Simulation summary

According to DFT-PBE, a sheet of GaP (on the lattice of InP) has a density of states at the Fermi level of 0.389 states/eV per atom.
At the DFT-PBEsol level, cubic NbMnCoTl in F4̄3m, cubic (remark: not the ground state) shows a density of states at the Fermi level of 1.207 states/eV per atom, a mean Fermi velocity of 1.892 10⁵ m/s, a spin polarisation near the Fermi level of -22.80 % and a largest spin moment on one atom of 2.174 μB.
At the DFT-PBE level, hexagonal TaC (tantalum carbide) in P6₃/mmc, hexagonal (at 10 GPa) shows a density of states at the Fermi level of 0.312 states/eV per atom and a mean Fermi velocity of 6.361 10⁵ m/s.
At the DFT (r2SCAN) level, MgCoAu in Amm2 (at 5 GPa) shows a density of states at the Fermi level of 0.478 states/eV per atom, a spin polarisation near the Fermi level of -35.71 % and a largest spin moment on one atom of 1.869 μB.
At the DFT-PBE level, hexagonal Ti₃Mo₃SiGe₂ in P6̄2m, hexagonal (using the Ti₃Co₃SiGe₂ cell parameters) shows a density of states at the Fermi level of 1.007 states/eV per atom.
According to DFT-PBE, trigonal VCr₂ in P3̄m1, trigonal has a density of states at the Fermi level of 1.071 states/eV per atom and a mean Fermi velocity of 3.621 10⁵ m/s.
According to DFT (LDA), tetragonal NbZrCN in P4/mmm, tetragonal has a density of states at the Fermi level of 0.347 states/eV per atom and a mean Fermi velocity of 7.975 10⁵ m/s.
At the DFT-PBEsol level, NaAu2 in Fd-3m shows a density of states at the Fermi level of 0.237 states/eV per atom.
According to DFT-PBEsol, AlGa3N2P2 in P3m1 (+2.4% biaxial strain in the (0001) plane, other dimensions held) has a density of states at the Fermi level of 0.103 states/eV per atom, an energy relative to the unstrained cell of 13.18 meV/atom and a mean in-plane stress, positive in tension of 5.386 GPa.
According to SCAN, orthorhombic Cu₅NiSn₂ in Amm2, orthorhombic (at 10 GPa) has a density of states at the Fermi level of 0.355 states/eV per atom.
At the vdW-DF-C09 level, InBSbAs in R3m shows a density of states at the Fermi level of 0.348 states/eV per atom.
At the rev-vdW-DF2 level, orthorhombic TiNbS₄ in Cmmm, orthorhombic shows a density of states at the Fermi level of 0.492 states/eV per atom.